Simulation summary

We ran PET-OMAD-S (machine-learned potential) on an atomically thin sheet of Sn₂GeMgO₄ (-0.8% uniaxial strain along a shortest lattice vector) and found that its energy relative to the unstrained cell is 0.229 meV/atom and its uniaxial stress, positive in tension is -0.253 N/m.
We ran PBE on PbBiO₂Cl (space group Cmcm, No. 63) (+6.75% shear strain between [010] and [001]) and found that its energy relative to the unstrained cell is 3.042 meV/atom and its shear stress is 0.747 GPa.
When TaNb₃As₂P₂ (space group Cm, No. 8) (+2% biaxial strain in the (001) plane) is calculated with PBEsol, the energy relative to the unstrained cell is 11.26 meV/atom and the mean in-plane stress, positive in tension is 5.524 GPa.
We ran MACE-MPA-0 (machine-learned potential) on FePtCo₆ (space group P4/mmm, No. 123) (+5.4% shear strain between [001] and [100]) and found that its energy relative to the unstrained cell is 13.42 meV/atom and its shear stress is 6.778 GPa.
When Ge₂Si₃ (space group R3̄m, No. 166) (+4.5% biaxial strain in the (11-20) plane, other dimensions held) is calculated with PET-OMAD-S (machine-learned potential), the energy relative to the unstrained cell is 45.87 meV/atom and the mean in-plane stress, positive in tension is 7.025 GPa.
When RbLaS₂ (space group R3̄m, No. 166) (+2% biaxial strain in the (0001) plane) is calculated with r2SCAN, the energy relative to the unstrained cell is 6.454 meV/atom and the mean in-plane stress, positive in tension is 1.677 GPa.
When InI₃ (space group P2₁/c, No. 14) (-1.5% biaxial strain in the (001) plane) is calculated with r²SCAN+D3(BJ), the energy relative to the unstrained cell is 0.855 meV/atom and the mean in-plane stress, positive in tension is -0.202 GPa.
We ran PBEsol on an atomically thin sheet of MgPbO₂ (-3% biaxial strain in its plane) and found that its energy relative to the unstrained cell is 22.62 meV/atom and its mean in-plane stress, positive in tension is -3.151 N/m.
When Pd₂InAl₃ (space group Fmm2, No. 42) (-1% biaxial strain in the (100) plane) is calculated with PBEsol (remark: doubtful), the energy relative to the unstrained cell is 1.497 meV/atom.
When ScInN₂ (space group R3̄m, No. 166) (-3.6% biaxial strain in the (0001) plane, other dimensions held) is calculated with LDA, the energy relative to the unstrained cell is 54.52 meV/atom and the mean in-plane stress, positive in tension is -22.50 GPa.
When Ba₂Ge (space group Pnma, No. 62) (+1% uniaxial strain along [100]) is calculated with SevenNet-l3i5+D3(BJ) (machine-learned potential), the energy relative to the unstrained cell is 0.212 meV/atom and the uniaxial stress, positive in tension is 0.176 GPa.
When AlCu₂InO₄ (space group P3̄m1, No. 164) (-2.4% biaxial strain in the (0001) plane) is calculated with MACE-MPA-0+D3(BJ) (machine-learned potential), the energy relative to the unstrained cell is 10.01 meV/atom and the mean in-plane stress, positive in tension is -5.888 GPa.
We ran SevenNet-0+D3(BJ) (machine-learned potential) on WSSe (space group P3m1) (+0.8% biaxial strain in the (0001) plane) and found that its energy relative to the unstrained cell is 1.873 meV/atom and its mean in-plane stress, positive in tension is 1.974 GPa.
We ran LDA on CdZn₂O₃ (space group I4̄m2, No. 119) (+1.5% biaxial strain in the (001) plane) and found that its energy relative to the unstrained cell is 1.358 meV/atom and its mean in-plane stress, positive in tension is 1.148 GPa.
When wurtzite ZnS (space group P63mc) (+2.4% biaxial strain in the (0001) plane) is calculated with Stillinger-Weber (force field), the energy relative to the unstrained cell is 6.678 meV/atom and the mean in-plane stress, positive in tension is 2.337 GPa.
We ran MACE-MPA-0 (machine-learned potential) on MgCoGeO4 (space group Imma) (+1% biaxial strain in the (010) plane, other dimensions held) and found that its energy relative to the unstrained cell is 2.359 meV/atom and its mean in-plane stress, positive in tension is 3.467 GPa.